Computed values

gallium aluminum nitride (GaAl5N6), slab cut parallel to the (10-10) plane, thickness ≈ 9 Å, indexed as {11-20} in the underlying hexagonal cell / DFT (PBEsol) / E_vac − E_CBM 3.08 eV
(100) tetragonal Ca-Mn-Sn compound CaMnSn surface (space group P4/nmm), 11.1 Å slab / DFT (PBEsol) (remark: not the ground state) / magnetic moment 1.23 μ_B/atom
chalcopyrite CdGeAs2 / SCAN (remark: doubtful: it includes the strain energy of another functional's geometry) / E_f -0.12 eV atom⁻¹ [experiment: formation enthalpy = -64.8 kJ/mol]
tetragonal ordered Sc0.5In0.5N (space group P4/mmm), point defect C_N (next to 2 In and 4 Sc), 1 in every 16 substituted / DFT (PBEsol) / substitution energy 3.62 eV
NaLiTaNbO6 (space group R3) / DFT (PBE) / average electron effective mass 1.45 m_0
(11-20) rhombohedral GaBNSb surface (space group R3m), 7.0 Å slab / SevenNet-l3i5 (machine-learned potential) / E_surf 0.12 J/m²
HfTiNbN3 (space group I4mm), (110) surface, 4.4 Å film / DFT (PBEsol) / electron work function 2.99 eV
tetragonal chromium manganese telluride (CrMnTe2) (space group P4/mmm), (110) facet, 8.6 Å slab / DFT (PBE) / magnetic moment 2.18 μ_B/atom
trigonal gallium aluminum indium nitride (Ga3AlIn2N6) (space group P31m) / WC / average electron effective mass 0.13 m_0
hexagonal niobium carbide (NbC) (space group P63/mmc), (10-10) facet, 6.4 Å slab / PET-MAD-S 1.6 (machine-learned potential) / E_surf 2.34 J/m² [experiment: NbC (Fm-3m): mean surface energy = 2.35 J/m²]
chlorargyrite (AgCl), neutral point defect Va_Ag, 32-atom cell, Ag-rich growth conditions / PET-OMat-S (machine-learned potential) / formation enthalpy 0.08 eV
triclinic ordered Ge0.125Si0.875 (space group P1), neutral point defect Ge_Si (site 3 of 7), 32 atoms/cell / GFN1-xTB (tight binding) / calculated widest gap in the density of states around EF 0.398 eV / calculated gap between the highest occupied and lowest unoccupied levels 0.398 eV
(110) chalcopyrite MgSiAs2 surface, 4.2 Å slab / revPBE+D3(BJ) (remark: doubtful: it includes the strain energy of another functional's geometry) / E_surf 0.88 J/m²
corundum-type In2O3 / PBE0 / calculated widest gap in the density of states around EF 3.238 eV / calculated gap between the highest occupied and lowest unoccupied levels 3.238 eV [experiment: band gap = 3.0 eV (corundum type, approximate)]
tetragonal magnesium zinc nickel oxide (MgZnNi4O8) (space group I-4) / DFT (LDA) (remark: doubtful) / electronic DOS in a window of about ±0.4 eV centered on the Fermi energy 0.590 states/eV per atom / spin polarization around the Fermi energy 68.27 % / largest single-site spin moment (m_max) 0.692 μB
(11-20) trigonal ordered CdS0.5Se0.5 surface (space group P3m1), 4.3 Å slab / HSE06@PBE / calculated band gap 3.06 eV
(100) orthorhombic PdSi surface, 8.3 Å slab / DFT (PBEsol) / electron work function 4.89 eV
(001) monoclinic Co-Ni compound Co5Ni surface (space group P2/m), 6.0 Å slab / SevenNet-l3i5 (machine-learned potential) / E_surf 2.49 J/m²
rhombohedral ordered Ge0.625Si0.375 (space group R3m), point defect Sb_Si (site 1 of 3), 1 in every 12 substituted / PET-MAD-S 1.6 (machine-learned potential) / substitution energy 0.77 eV
trigonal gallium aluminum arsenide (Ga2AlAs3) (space group P3m1), (11-20) facet, 10.2 Å slab / DFT (PBE) / calculated band gap 0.84 eV
MnP-type NiSi (space group Pnma), Ga substituting for Si, 1 in 16 / DFT (LDA) (remark: doubtful: it includes the strain energy of another functional's geometry) / substitution energy 0.34 eV
NiFe (space group R-3m), (10-10) surface, 3.6 Å film / DFT (PBEsol) / mean nearest-neighbour (NN) spacing 2.381 Å / geometric slab thickness excluding atomic radii 2.681 Å / shortest nearest-neighbor distance 2.371 Å
trigonal ordered NbS1.5Se0.5 (space group P3m1), neutral point defect Va_Se, 24 atoms/cell / PBE+D3(BJ) (remark: doubtful) / electronic DOS in a window of about ±0.4 eV centered on the Fermi energy 0.550 states/eV per atom
HfZrO4 (space group P21), (100) surface, 10.1 Å film / DFT (PBEsol) / ionization energy 7.09 eV